Computed values

* a-Y$_2$O$_3$, reaction Y-O + NH3 → Y-NH2 + H-O of one molecule with one Y-O bond, one typical site: 2.44 Å bond, attacked Y with 6 O neighbors, leaving O with 4 Y neighbors, angles to the bond 100°, 106° and 142°: rev-vdW-DF2 on r²SCAN+rVV10 geometries (remark: barely checked against measurements; a learned potential made the glass; other bonds change too; probably about 0.2 eV too low, to judge by coupled cluster on molecules; the search is unsure in glasses with a metal; the attacked bond doesn't fully break; counted from a lower form of the glass) E(TS) − E(free molecule) − E(empty glass) 1.63 eV
* C$_2$SiTi$_3$ (P6$_3$/mmc), Ga diffusing by the vacancy mechanism, replacing silicon, with a silicon-site vacancy as its partner: optB86b-vdW on r²SCAN geometries (remark: the same calculation in r2SCAN missed its lab check) extrinsic diffusion activation energy (fixed vacancy concentration) 0.90 eV
* amorphous InGaO_x (In/Ga = 1/5), Ga atom (bonded to 4 O; to 5 O without the defect; 3.96 Å from the defect) at an O vacancy holding one H (charge -1; as H on metal; the missing O was bonded to 1 In and 2 Ga; nearest metals Ga at 1.3 Å, Ga at 2.0 Å, In at 2.2 Å, Ga at 3.5 Å and Ga at 3.6 Å): DFT-r2SCAN (remark: not checked against measurements; a learned potential made the glass; metals trap two of the electrons, and in HSE06 such forms are almost never as stable as charge +1; without the cell's charged background, about 0.2 eV higher per unit of positive charge; with the core hole its sign may differ) initial-state ΔBE(Ga 1s) vs. the Ga mean in the defect-free film 0.07 eV, Ga 1s binding energy shift without final-state effects, relative to the same atom in the absence of the defect 0.07 eV
* the reaction Co(CH2CHCH2)(CO)3* → Co(CH2CHCH)(CO)3* + H* on Si-terminated CoSi2(111) precovered with 6.1 Co per nm², 1.49 nm² cell: optB88-vdW//rev-vdW-DF2 (remark: the same calculation in rev-vdW-DF2 missed its lab check on clean surfaces' barriers; a bond is so stretched that an adsorbate may be little more than its pieces; further bonds break past the saddle) E$_{TS}$ − E$_{IS}$, with the adsorbed reactant as initial state 1.34 eV
* acetylacetone (enol) adsorbed on hydroxylated monoclinic ZrO2(001), with 7.5 bridging OH per nm², coverage 0.93 per nm², intact: RPBE-D3//r²SCAN+rVV10 (remark: not checked against measurements; at best metastable, as a reacted form is lower in r2SCAN+rVV10) electronic adsorption energy ΔE$_{ads}$, exothermic negative -0.84 eV
* (110)-oriented InP with a clean surface, etch step *InCl2 + Cl2(g) → *InCl2-Cl + Cl (on 1 P), where Cl is shared with In (Cl2 splitting its Cl-Cl bond; once the site has reacted with 2 Cl2), periodic surface cell, 1.47 nm² in area: transition-state theory on HSE06-D3(BJ)//r²SCAN+rVV10 (remark: not checked against measurements; a barrierless path may exist; a higher saddle may lie on the way; a lower path may exist; the reference surface relaxed to a lower form; the saddle covers only a later part of the step) log10(k [s⁻¹]) from the initial minimum at 25 °C -4.2, log10(k [s⁻¹]) from the initial minimum at 250 °C 2.9, log10(k [s⁻¹]) from the initial minimum at 600 °C 6.7
* 4H-CSi, $\mathrm{Si_{C}}$-$\mathrm{Mg_{Si}}$, 4H polytype, charge +1, spin 1/2, on the hexagonal site of Si and the quasi-cubic site of C, about Cs symmetry, nucleus: C with 3 Si at 1.87 to 1.99 Å and 1 Mg at 2.14 Å, 2.33 Å from the atom with the most spin, mean of 2 alike: r²SCAN on HSE06 geometries (remark: this charge is never the stable one) net spin within the atom's Voronoi cell 0.074 electrons
* Rh (Fm-3m), (650) surface, unreconstructed, vicinal to (110): DFT-PBEsol (remark: not checked against measurements) surface energy γ 2.95 J/m2
* amorphous multicomponent oxide with In, Ga and Zn cations in a mole ratio of 2:1:2, O atom (bonded to 2 In and 2 Zn; 3.12 Å from the defect) at interstitial H (charge -1; as a hydroxyl; nearest metals Zn at 2.4 Å, Zn at 2.5 Å, In at 2.7 Å, In at 2.9 Å and In at 3.0 Å): LAK on r²SCAN geometries (remark: such values missed their lab check; a learned potential made the glass; it may ionize in a larger cell; metals trap two of the electrons, and in HSE06 such forms are almost never as stable as charge +1; includes a lasting rearrangement of the glass) C_Q(¹⁷O) -1.56 MHz
* the product complex of the gas-phase ligand exchange ZrH3F + SiH4 → ZrH4 + SiH3F, singlet: ωB97X-D3(BJ) Si–F separation for the bond created by the reaction 1.62 angstrom, MBO of the Si–F bond that forms in the reaction 1.09
* tetragonal W$_2$N of β-Mo$_2$N type, bare (001) surface, ordered monolayer of the thiol C12H26S (R-SH → RS* + ½ H2, R = dodecyl), 3.64 molecules/nm², 2 per cell: optB88-vdW on rev-vdW-DF2 geometries (remark: not checked against measurements; noisy by about 0.05 eV) work function of the unfunctionalized surface 4.24 eV
* the reaction Ru(dmbd)(CO)3* → Ru(CH3C(CH2)C(CH2)CH2)(CO)3* + H* on Al-terminated RuAl(100) precovered with 16.1 H per nm², 1.61 nm² cell, dmbd: 2,3-dimethylbutadiene: rev-vdW-DF2 (remark: this method missed its lab check on clean surfaces' barriers) E$_{TS}$ − E$_{IS}$, with the adsorbed reactant as initial state 0.81 eV, E$_{TS}$ − E(gas-phase reactant) -1.57 eV, coverage-induced shift of the transition-state energy from its clean-surface value, both relative to the gas phase -1.06 eV